Simulation summary

r2SCAN+D3(BJ) run on Ta8Nb5 [P-1], neutral Nb-on-Ta antisite (site 4 of 4), 26-atom cell, Ta-rich (remark: doubtful: it includes the strain energy of another functional's geometry) finished: energy of formation = -0.01 eV
GGA-PBEsol run on ZnInNO [Pca21, #29], neutral In-on-Zn antisite (InZn), 32-atom cell, from the pure elements finished: energy of formation = 0.54 eV
WC run on strontium magnesium copper silicide (SrMgCu2Si2) [P-3m1, #164], neutral interstitial H (H_i), 24-atom cell, from the pure elements (remark: doubtful: it includes the strain energy of another functional's geometry) finished: energy of formation = -0.45 eV
r2SCAN meta-GGA run on Si3C2Ge [P-4m2], neutral F interstitial, 48-atom cell, from the pure elements (remark: doubtful: the cell, or its vacuum, may be too small for this result) finished: energy of formation = -1.87 eV
r2SCAN+rVV10 run on intermetallic Sc2RhIn8 [P4/mmm, #123], neutral In-site vacancy (VIn) (site 2 of 3), 33-atom cell, from the pure elements finished: energy of formation = 0.97 eV
GGA-PBEsol run on intermetallic ScRhZn4 [F-43m, #216], neutral Zn-on-Rh antisite (ZnRh), 24-atom cell, from the pure elements finished: energy of formation = 2.84 eV
GGA-PBEsol run on Ti3SiCN [P-3m1, #164], neutral N-site vacancy (VN), 48-atom cell, from the pure elements finished: energy of formation = 3.64 eV
GGA-PBEsol run on intermetallic La2Ir3AgGa4 [P-4m2, #115], neutral Ir-site vacancy (VIr) (5-fold site), 30-atom cell, from the pure elements finished: energy of formation = 1.22 eV
r2SCAN+D3(BJ) run on indium gallium aluminum arsenide (In2Ga2Al3As7) [Cm, #8], neutral Ga-on-Al antisite (GaAl) (site 3 of 3), 56-atom cell, from the pure elements finished: energy of formation = 0.35 eV
PET-OMat-S (machine-learned potential) run on Na2BeGeSe4 [I-4], neutral Se-on-Na antisite (site 2 of 2), 32-atom cell, from the pure elements finished: energy of formation = 3.41 eV
DFT-LDA run on titanium indium nitride (Ti2In2N) [R-3m, #166], neutral N self-interstitial (N_i), 35-atom cell, from the pure elements (remark: doubtful: it includes the strain energy of another functional's geometry) finished: energy of formation = -0.49 eV
r2SCAN meta-GGA run on Ca3Ni6Cu2Al [C2/m], neutral Cu vacancy, 36-atom cell, from the pure elements finished: energy of formation = 1.13 eV
GGA-PBEsol run on intermetallic CoFe [P-6m2, #187], neutral Co-site vacancy (VCo), 36-atom cell, Co-rich (remark: doubtful: it relaxed to a cell whose proportions differ from the given one's by over 8%) finished: energy of formation = 1.60 eV
GGA-PBEsol run on uranium cobalt arsenide (UCoAs2) [P4/nmm, #129], neutral interstitial N (N_i), 32-atom cell, from the pure elements (remark: doubtful) finished: energy of formation = 0.51 eV
GAM run on YTlSeTe [R3m, #160], neutral Tl-site vacancy (VTl), 28-atom cell, from the pure elements (remark: doubtful: it includes the strain energy of another functional's geometry) finished: energy of formation = 0.65 eV
SevenNet-0 (machine-learned potential) run on hafnium titanium platinum selenide (HfTiPt2Se8) [C2, #5], neutral Hf-on-Pt antisite (HfPt) (site 2 of 2), 36-atom cell, from the pure elements (remark: doubtful: it includes the strain energy of another functional's geometry) finished: energy of formation = -2.74 eV
PET-OMat-S (machine-learned potential) run on Ge6S3SeTe2 [Pm, #6], neutral Te-on-Se antisite (TeSe), 48-atom cell, from the pure elements finished: energy of formation = 0.36 eV
WC run on ordered CoGe0.375Si0.625 [R3, #146], neutral interstitial B (B_i), 64-atom cell, from the pure elements (remark: doubtful: it includes the strain energy of another functional's geometry) finished: energy of formation = 2.63 eV
DFT-LDA run on calcium zirconium nitride (CaZrN2) [R-3m, #166], neutral interstitial H (H_i), 28-atom cell, from the pure elements (remark: doubtful: it includes the strain energy of another functional's geometry) finished: energy of formation = 0.19 eV
HSE06 hybrid DFT run on intermetallic Mg2Pt3Pd8 [P-1, #2], neutral Mg-site vacancy (VMg), 26-atom cell, from the pure elements (remark: doubtful: it includes the strain energy of another functional's geometry) finished: energy of formation = 3.85 eV
r2SCAN+D3(BJ) run on ordered MoS1.2Se0.8 [Cm, #8], neutral S self-interstitial (S_i), 30-atom cell, from the pure elements finished: energy of formation = 3.36 eV
HSE06 hybrid DFT run on yttrium scandium oxide (Y2Sc4O9) [Cm, #8], neutral O self-interstitial (O_i), 30-atom cell, from the pure elements finished: energy of formation = 1.28 eV
r2SCAN meta-GGA run on intermetallic InAl8 [I4/mmm, #139], neutral In-on-Al antisite (InAl) (next to 10 Al and 2 In), 27-atom cell, Al-rich finished: energy of formation = -0.08 eV
GGA-PBEsol run on Fe3Pt4PdNi4 [Pm], neutral Pt-on-Ni antisite (next to 4 Fe, 2 Ni, 2 Pd and 4 Pt), 24-atom cell, from the pure elements finished: energy of formation = 0.06 eV
vdW-DF-cx run on indium gallium aluminum antimonide (In4GaAl3Sb8) [Fmm2, #42], neutral Al-on-In antisite (AlIn), 32-atom cell, from the pure elements (remark: doubtful: it includes the strain energy of another functional's geometry) finished: energy of formation = -0.21 eV
PET-OMAD-S (machine-learned potential) run on ordered ScSe0.25S0.75 [Cmmm, #65], neutral S-on-Se antisite (SSe), 32-atom cell, from the pure elements finished: energy of formation = -0.62 eV
r2SCAN+D3(BJ) run on lithium silver gallium selenide (LiAgGa2Se4) [I-4, #82], neutral Se-on-Ag antisite (SeAg), 32-atom cell, from the pure elements (remark: doubtful: it includes the strain energy of another functional's geometry) finished: energy of formation = 1.93 eV
r2SCAN+rVV10 run on nickel indium antimonide (Ni6InSb) [P-6m2, #187], neutral Ni-site vacancy (VNi) (site 2 of 2), 24-atom cell, from the pure elements finished: energy of formation = 0.71 eV
r2SCAN meta-GGA run on indium gallium aluminum antimonide (In3GaAl4Sb8) [Pm, #6], neutral Sb-site vacancy (VSb) (site 1 of 8), 32-atom cell, from the pure elements finished: energy of formation = 2.46 eV
GGA-PBEsol run on intermetallic MgZr2Al [I4/mmm, #139], neutral interstitial H (H_i), 32-atom cell, from the pure elements finished: energy of formation = -0.60 eV
GGA-PBEsol run on In6AlAs2Sb5 [Cm, #8], neutral Sb-on-In antisite (SbIn) (site 5 of 6), 42-atom cell, from the pure elements (remark: doubtful: it relaxed to a cell whose proportions differ from the given one's by over 8%) finished: energy of formation = 1.40 eV
BEEF-vdW run on intermetallic CaYPt2 [P4/mmm, #123], neutral Ca-site vacancy (VCa), 32-atom cell, from the pure elements (remark: doubtful: it includes the strain energy of another functional's geometry) finished: energy of formation = 2.22 eV